Simulation summary

compound	system	functional	remark	Bader charge on Sn at the site of attack [e]	net atomic charge of the leaving O from Bader analysis [e]
amorphous SnO2	reaction Sn-O + NH3 → Sn-NH2 + H-O of one molecule with one Sn-O bond, at one 2.12 Å bond picked as typical, with the attacked Sn bonded to 6 O, and the leaving O to 4 Sn at angles of 95°, 100° and 117° to the bond, before the molecule comes	r2SCAN+rVV10	a learned potential made the glass	2.58	-1.32